DFT results

Formula  System  Method  Remark  ¹⁷O a_iso [MHz]  ¹⁷O hyperfine coupling A_xx (smallest-magnitude principal value) [MHz]  Principal value of A(¹⁷O) with the second-largest magnitude [MHz]  Largest-magnitude principal component of the oxygen-17 hyperfine interaction [MHz]
low-density a-InGaZnO₄ (ρ = 4.75 g/cm³)  O atom (neighbours Zn at 1.89 Å (which has 4 O), In at 2.07 Å (3 O), In at 2.15 Å (5 O); 2.95 Å from the defect) at an O vacancy holding one H (charge 0; as H on metal; the missing O was bonded to 2 In, 1 Ga and 1 Zn; nearest metals Zn at 2.0 Å, Ga at 2.2 Å, In at 2.6 Å, In at 2.9 Å and Ga at 3.2 Å)  LAK on r2SCAN geometries  not checked against measurements; a learned potential made the glass; this form is never the stable one in HSE06  -68.7  -53.9  -54.5  -97.7